Simulation summary

When a 2D sheet of titanium trisulfide is calculated with DFT (LDA), the electron affinity is 5.4 eV.
We ran optB88-vdW on ordered CdSe<sub>0.5</sub>Te<sub>0.5</sub>(11-20) surface (No. 156) (9.1 Å film) and found that its electron affinity is 4.3 eV.
We ran DFT (LDA) on the (11-20) surface of ZnSiN2 (R3m) (6.1 Å film) and found that its electron affinity is 4.3 eV.
We ran DFT-PBE on chalcopyrite zinc germanium phosphide(110) surface (No. 122) (5.8 Å film) and found that its electron affinity is 5.1 eV. As measured, ZnGeP2 (I-42d) has an electron affinity of 3.58 eV.
When the (110) surface of copper thallium selenide (CuTlSe<sub>2</sub>) (No. 122) (4.1 Å film) is calculated with DFT-HSE06, the electron affinity is 4.5 eV.
When a 2D sheet of ordered Sn<sub>0.25</sub>Ge<sub>0.75</sub>Se is calculated with DFT-PBEsol (remark: doubtful), the electron affinity is 3.6 eV.
We ran HSE06@PBE on a (10-10)-oriented film of barium chloride (about 14 Å thick, with I for the outermost Cl) and found that its electron affinity is 2.5 eV.
When ordered GeS<sub>0.75</sub>Se<sub>1.25</sub>(100) surface (No. 5) (10.2 Å film) is calculated with DFT (LDA), the electron affinity is 4.5 eV.